We ran DFT (r2SCAN) on the hafnium ruthenium antimonide Hf6RuSb2 (space group P-62m) and found that its volume per atom is 21.0 A^3/atom.